Q: What does r²SCAN give for a vanadium-for-tantalum substitution in M'-type TaGdO₄ (1/4 substitution) (remark: doubtful: it includes the strain energy of another functional's geometry)?
A: The ΔE_sub is 2.3 eV.

Task: estimate the r²SCAN result for As substituting for S (site 5 of 7) in HfSn3S7Se (Cm) (1 in 14) (remark: doubtful: it includes the strain energy of another functional's geometry).
Answer: ΔE_sub 2.1 eV